DFT results

Cd1 Li1 Rb1 S2 in P3m1 was studied in TPSSh, where its calculated band gap equals 2.44 eV. Al2 Au1 Cu1 O4 in P-6m2 (at the lattice parameters of AuCuGa2O4) was studied in SCAN0, where its calculated band gap equals 3.11 eV. Within r²SCAN, Ta3CrRu4 in Im-3m (remark: without LO-TO splitting) is found to have a highest zone-center phonon frequency of 254 cm-1. Within PBEsol+SOC, TiVBr6 in P-31m (on the lattice of HfVBr6) is found to have a largest spin moment on one atom of 2.221 μB and a largest orbital moment on one atom, in size of 0.019 μB.